r2SCAN+rVV10 predicts that SnSi4C3Ge2 in Imm2, No. 44 has a calculated band gap of 0.00 eV.
AM05 gives CoAg3 in Pm-3m a calculated band gap of 0.00 eV.
PBEsol+DMFT predicts that Tl-2212 (Ba2CaCu2Tl2O8) (at 4 GPa) has a calculated band gap of 0.00 eV.
HSE06+D3(BJ) gives C5H9NO3S in P1, No. 1 (at 4.5 GPa) a calculated band gap of 5.40 eV.